Formula & Space group & Case & Method & DOS near E_F (about ±0.4 eV) [states/eV per atom] \\
\hline
Ag2 Al3 Cu2 & R3m, rhombohedral & neutral Cu vacancy (next to 6 Al and 6 Cu), 28-atom cell & r2SCAN+SOC & 0.273 \\